{"compound": "WTiSe4", "space_group": "P2/m, no. 10", "method": "SG4", "density of states within about 0.2 eV of the Fermi level [states/eV per atom]": 0.575}
{"compound": "Ruddlesden-Popper MoSr2O4", "system": "uniaxial [001] strain of +2%, laterally clamped", "method": "rMGGAC", "density of states within about 0.2 eV of the Fermi level [states/eV per atom]": 0.314}
{"compound": "ScPtAuCu", "space_group": "Pmmm", "system": "+0.75% biaxial strain in the (001) plane", "method": "LAK", "density of states within about 0.2 eV of the Fermi level [states/eV per atom]": 0.613, "mean Fermi velocity [10⁵ m/s]": 4.240}
{"compound": "Co3Si", "space_group": "P6_3/mmc, no. 194", "system": "under uniaxial strain of +1% in the [0001] direction", "method": "AM05", "density of states within about 0.2 eV of the Fermi level [states/eV per atom]": 1.153}
{"compound": "Cu7Rh", "space_group": "P-6m2, no. 187", "system": "at 10 GPa", "method": "LDA", "density of states within about 0.2 eV of the Fermi level [states/eV per atom]": 0.384}
{"compound": "Mo3V3Sb2", "space_group": "R32, no. 155", "method": "rSCAN", "density of states within about 0.2 eV of the Fermi level [states/eV per atom]": 0.628}
{"compound": "IrPt2PdSi4", "space_group": "Pm", "system": "-2.4% uniaxial strain along [001]", "method": "PBEsol", "density of states within about 0.2 eV of the Fermi level [states/eV per atom]": 0.230, "energy relative to the unstrained cell [meV/atom]": 5.673, "uniaxial stress, positive in tension [GPa]": -5.100}
{"compound": "NiW3Ti2", "space_group": "C2, no. 5", "system": "at 8 GPa", "method": "r2SCAN", "density of states within about 0.2 eV of the Fermi level [states/eV per atom]": 0.832}
{"compound": "Co2Cu", "space_group": "P2/m", "method": "PBEsol", "density of states within about 0.2 eV of the Fermi level [states/eV per atom]": 1.137, "spin polarisation near the Fermi level [%]": -71.40, "largest spin moment on one atom [μB]": 1.636}
{"compound": "MgSiB4", "space_group": "P6/mmm, no. 191", "method": "r2SCAN", "density of states within about 0.2 eV of the Fermi level [states/eV per atom]": 0.143}
{"compound": "PbCuNd", "space_group": "P6_3/mmc, no. 194", "method": "PBEsol+SOC", "remark": "not the ground state", "density of states within about 0.2 eV of the Fermi level [states/eV per atom]": 2.881, "largest spin moment on one atom [μB]": 3.077, "largest orbital moment on one atom, in size [μB]": 2.405}
{"compound": "delta-SnAu", "space_group": "P6_3/mmc, no. 194", "method": "LAK", "density of states within about 0.2 eV of the Fermi level [states/eV per atom]": 0.330, "mean Fermi velocity [10⁵ m/s]": 11.97}